{"compound": "SnO2(110) (rutile, initially clean) + 1.6 HCl(ads) per nm²", "system": "1.29 nm² cell", "method": "r²SCAN+rVV10", "remark": "from a provisional projection; sensitive to the slab's thickness", "mean ICOHP of the intact back bonds to Sn before the modification (surface O bonded to 1 H of the added atoms) [eV]": -6.07, "mean ICOHP of the intact back bonds to Sn after the modification (surface O bonded to 1 H of the added atoms) [eV]": -4.16}